Calculated properties

According to harmonic transition-state theory on r2SCAN+rVV10//rev-vdW-DF2, the reaction AlH(Me-amd)* → AlH* + Me-amd* on Ni(111) (Me-amd: N,N'-dimethylacetamidinate) (remark: the same calculation in rev-vdW-DF2 missed its lab check on barriers) has a log10 of the forward rate constant in s⁻¹ at 200 °C of 10.6, a log10 of the forward rate constant in s⁻¹ at 300 °C of 11.2, a log10 of the forward rate constant in s⁻¹ at 400 °C of 11.7 and a log10(k_rev/s⁻¹) at 300 °C, per site at unit coverages of 11.3.
According to HSE06 hybrid DFT, Cr on Se's site in free-standing monolayer 2H-MoSe2 (remark: such sites, shapes and spins missed their lab check) has a QB(Cr) at q = -1 of 0.61 e.